According to DFT-PBEsol, orthorhombic VWN₂ (vanadium tungsten nitride) (Imm2, No. 44) has a volume of 9.3 Å³ per atom.
According to DFT-r2SCAN, orthorhombic Sr₃HfTa₂O₉ (strontium hafnium tantalum oxide) (Cmmm, No. 65) has a density of 7.838 g/cm³, a mean distance to the nearest neighbour of 2.189 Å, a lattice constant a of 5.750 Å, a lattice constant b of 17.22 Å, a lattice constant c of 4.053 Å and a mean distance from Ta to its 6 nearest neighbours of 2.020 Å.
At the DFT-PBEsol level, the (100) surface of TiMoSi2 (P21/m) (9.7 Å film) shows a mean distance to the nearest neighbour of 2.501 Å, a distance between the film's outermost nuclei of 8.032 Å and a shortest distance between two atoms of 2.457 Å.
According to optB88-vdW, a (001)-oriented monoclinic TiMoN₂O₂ surface (C2/m, No. 12) (18.9 Å thick film) has an ionization potential of 6.49 eV.
According to DFT-PBE, cubic Mo-Rh-Ni compound Mo₆RhNi (Pm-3, No. 200) has a lattice constant a of 4.933 Å, a density of 10.20 g/cm³, a mean distance to the nearest neighbour of 2.522 Å and a mean distance from Rh to its 12 nearest neighbours of 2.763 Å.
At the PBE+D3(BJ) level, an isolated sheet of α-MgCl₂ (R-3m, No. 166) (3 layers thick) shows an electron affinity of 2.30 eV.
According to DFT-r2SCAN, tetragonal ordered MgS₀.₅Se₀.₅ (P-4m2, No. 115) has a lattice constant a of 4.100 Å and a lattice constant c of 5.788 Å.
According to DFT-PBE, the (11-20) surface of Pb2SnS2Se (P3m1) (4.3 Å film) has a surface energy of 0.14 J/m².
At the DFT-PBEsol level, a (100)-oriented orthorhombic Zn₃S₂Se surface (Imm2, No. 44) (7.6 Å thick film) shows an ionization potential of 5.98 eV.
At the DFT (LDA) level, a (100)-oriented Cu2Sb-type MnAlGe surface (3.9 Å thick film) shows a density of states within about 0.2 eV of the Fermi level of 0.891 states/eV per atom, a spin polarisation near the Fermi level of -51.66 % and a largest spin moment on one atom of 3.396 μB.
According to rigid-ion Morse (force field), a (110)-oriented rock-salt BaO surface (6.0 Å thick film) has a surface energy of 1.00 J/m².
According to DFT-PBE, a (11-20)-cut slab of Ca₂N (calcium nitride) (thickness of about 9 Å, with substitution of the outermost Ca by Mg) has a mean distance to the nearest neighbour of 2.161 Å, a height between the outermost atoms of 6.521 Å and a distance from a replaced site to the nearest atom of the rest of the film of 2.009 Å.
At the DFT-PBEsol level, orthorhombic ordered Ge₀.₈Si₀.₂ (Imma, No. 74) shows a lattice constant a of 3.988 Å, a lattice constant b of 3.992 Å and a lattice constant c of 28.07 Å.
At the PBE0 level, cubic ordered Al₀.₂₅In₀.₇₅As (P-43m, No. 215) shows a computed band gap of 1.64 eV.
According to BLYP, the (100) surface of tetragonal BaCoFeAs₂ (barium cobalt iron arsenide) (I-4m2, No. 119) (7.7 Å thick film) (remark: doubtful) has a work function of 2.69 eV.
At the DFT-r2SCAN level, the (010) surface of TiPtSi2 (Pmn21) (10.9 Å film) shows a density of states within about 0.2 eV of the Fermi level of 0.448 states/eV per atom.
At the DFT-PBEsol level, the (010) surface of monoclinic CdHgZnTe₃ (cadmium mercury zinc telluride) (Cm, No. 8) (9.2 Å thick film) shows a computed smallest direct gap of 1.081 eV.
According to PBEsol+U, the (110) surface of MgZnO2 (P4/mmm) (8.6 Å film) (remark: doubtful: it includes the strain energy of another functional's geometry) has a surface energy of 1.08 J/m².
According to DFT-PBE, La3In (Fm-3m) (remark: doubtful: the cell is unstable against strain in DFT) has an elastic constant C11 of 22.51 GPa, an elastic constant C12 of 41.61 GPa and an elastic constant C44 of 22.72 GPa.
At the DFT-PBE level, Hf2ZrTiO8 (P-42m) (remark: doubtful: the cell and its end members may not have kept one structure) shows an energy of mixing from HfZrO4 and HfTiO4 in the Pban structure of -7.183 meV/atom.
At the PW91 level, the (010) surface of orthorhombic TiIrO₄ (titanium iridium oxide) (Cmmm, No. 65) (6.5 Å thick film) shows a density of states within about 0.2 eV of the Fermi level of 0.646 states/eV per atom.
At the HSE06@PBE level, orthorhombic ZnGe₂O₅ (Cmcm, No. 63) shows a computed band gap of 2.95 eV.
At the DFT-PBEsol level, hexagonal Sc-In compound Sc₂In (P6₃/mmc, No. 194) shows a density of states within about 0.2 eV of the Fermi level of 1.358 states/eV per atom.
At the DFT (LDA) level, a Pb dopant on a Hf site (Pb_Hf) in orthorhombic HfTiN (hafnium titanium nitride) (Cmmm, No. 65) (dopant: Pb, 12.5%) shows a density of states within about 0.4 eV of the Fermi level of 0.541 states/eV per atom.
Measurements on TiS2 (P-3m1) find a = 3.405, c = 5.691 Å (C6). According to PBE+D3(BJ), trigonal TiS₂ (titanium sulfide) (P-3m1, No. 164) has a lattice constant a of 3.357 Å and a lattice constant c of 5.517 Å.
At the DFT-PBEsol level, monoclinic ordered HgS₀.₅Te₀.₂₅Se₀.₂₅ (Pm, No. 6) shows a mean distance from Se to its 4 nearest neighbours of 2.671 Å and a mean distance from Te to its 4 nearest neighbours of 2.783 Å.
At the AM05 level, the (11-20) surface of Al3P2As (P3m1) (9.9 Å film) shows a computed band gap of 0.86 eV.
At the DFT-r2SCAN level, a neutral Si-on-Ti antisite (Si_Ti) in orthorhombic TiSi (titanium silicide) (Cmmm, No. 65) (supercell of 32 atoms) shows a mean outward shift of the defect site's first shell of neighbours of -0.015 Å and a largest shift of a host atom of 0.211 Å.
At the DFT-PBEsol level, a neutral S-on-Hg antisite (S_Hg) in rhombohedral ordered Cd₀.₂₅Hg₀.₂₅Zn₀.₅S (R3m, No. 160) (supercell of 32 atoms) shows a mean outward shift of the defect site's first shell of neighbours of -0.079 Å and a largest shift of a host atom of 0.718 Å.
According to DFT-PBEsol, the (100) surface of tetragonal LiFeP (lithium iron phosphide) (P4/nmm, No. 129) (5.5 Å thick film) (remark: doubtful) has a surface energy of 1.86 J/m².
In experiments on TiO2 (phase not stated), the band gap is 3.0 eV (298 K). At the DFT-r2SCAN level, trigonal TiO₂ (titanium oxide) (P3₂21, No. 154) shows a computed band gap of 3.93 eV.
Measurements on Pt (Fm-3m) find a work function of 5.64 eV (polycrystal, photoelectric effect). According to PW91, a (11-20)-oriented hcp Pt surface (6.9 Å thick film) has a work function of 5.04 eV.